PtNiGe4 in P2_12_12, orthorhombic
functional: optB88-vdW
cell volume per atom: 17 A^3/atom

C18H14O2S2 in P-1, triclinic, pressurized to 4 GPa
functional: HSE06+D3(BJ)
theoretical min. direct gap: 1.601 eV
hole conductivity effective mass (directional harmonic mean): 1.337 m_0

CdBrI in P6_3mc, hexagonal, pressurized to 4 GPa
functional: rev-vdW-DF2
mass per unit volume: 6.171 g/cm^3
avg. NN distance rNN: 2.831 Å
Cd-site bond length averaged over the 6 nearest neighbours: 2.852 Å

Ga2Hf3 in P4/mbm, tetragonal
functional: MS1
density of electronic states g(E) within roughly 0.2 eV on either side of the Fermi level: 1.020 states/eV per atom